DFT results

With HISS, we obtain for HfTi3C2N2 [R-3m] a density of states within about 0.2 eV of the Fermi energy of 0.237 states/eV per atom. Calculations on SrLu2HfO6 [R-3] (at the lattice parameters of SrLa2HfO6) with MACE-MPA-0+D3(BJ) (machine-learned potential) yield a Voigt–Reuss–Hill shear modulus of 51.15 GPa, an E_Hill of 126.3 GPa, a C11 of 180.3 GPa, a C12 of 56.58 GPa, a C13 of 24.25 GPa and a C33 of 152.7 GPa. Calculations on CoRu2Sb [Fm-3m] (under biaxial strain of +3% in the (111) plane, other dimensions fixed) with DFT (PBEsol) yield a m_L (most magnetic element) of 0.156 μB, a strain energy of 38.48 meV/atom and a direction-averaged in-plane stress σ_ip (positive for tension) of 13.61 GPa. Calculations on Pb2ZrO2Se2 [I4/mmm] with DFT (PBEsol) yield an electron effective mass of 0.26 m_0. Calculations on Mn4FePtNi4 [P4mm] (biaxial ε_∥ = +0.8%, (001) plane) with r2SCAN meta-GGA yield a calculated bandgap of 0.00 eV. Calculations on HfSiGe2O8 [C2/m] with WC (remark: doubtful: it includes the strain energy of another functional's geometry) yield a formation energy of -2.35 eV per atom. Calculations on FePt2Pd6 [C2/m] (+4.5% shear strain between [001] and [010]) with PET-OMat-S (machine-learned potential) yield a strain energy of 8.055 meV/atom and a shearing stress (τ) of 3.824 GPa. Calculations on NiAg2Al3 [P3m1] with r2SCAN meta-GGA yield a density of states within about 0.2 eV of the Fermi energy of 0.368 states/eV per atom.